DFT results

We ran SevenNet-0 (machine-learned potential) on ordered Mg$_{0.5}$Hg$_{0.5}$O (space group Pmn2$_1$, No. 31) and found that its formation energy is -1.41 eV/atom. We ran GGA-PBEsol on LiReSbBi (space group I4/mmm) and found that its formation energy is 0.28 eV/atom. When Zn4Hg2SeSTe4 (space group C2) is calculated with r²SCAN, the formation energy is -0.47 eV/atom. When InGaAl2O6 (space group Cm) is calculated with r2SCAN+rVV10 (remark: doubtful: it includes the strain energy of another functional's geometry), the formation energy is -2.56 eV/atom. We ran PET-OMat-S (machine-learned potential) on Ta$_2$HfC$_3$ (space group I4/mmm, No. 139) and found that its formation energy is -0.78 eV/atom. We ran GGA-PBEsol on CsHfF$_3$ (space group Pm$\bar{3}$m, No. 221) and found that its formation energy is -2.39 eV/atom. When PbSrHf$_2$O$_6$ (space group Amm2, No. 38) is calculated with MACE-MPA-0 (machine-learned potential), the formation energy is -3.13 eV/atom. We ran GGA-PBEsol on FeCo4Ni3 (space group P-4m2) (remark: doubtful) and found that its formation energy is 0.10 eV/atom. We ran GGA-PBE on ordered Ga$_{0.75}$Al$_{0.25}$P$_{0.5}$Sb$_{0.5}$ (space group Pmm2, No. 25) and found that its formation energy is -0.24 eV/atom. When LaRhGe3 (space group I4mm) is calculated with r²SCAN, the formation energy is -0.81 eV/atom. We ran PET-OMat-S (machine-learned potential) on Ru$_3$CoNi$_8$ (space group Pmmm, No. 47) and found that its formation energy is 0.15 eV/atom. When In$_2$AlP$_2$Sb (space group P3m1, No. 156) is calculated with PET-OMAD-S (machine-learned potential), the formation energy is -0.16 eV/atom.